Simulation summary

## monoclinic C₈H₈N₆NiS₂ [P2₁/c, monoclinic]
r2SCAN+rVV10 results
net moment: 0.08 μB/atom

## trigonal Mg₃HfCo₈ [P3m1, trigonal]
r2SCAN results
net moment: 0.99 μB/atom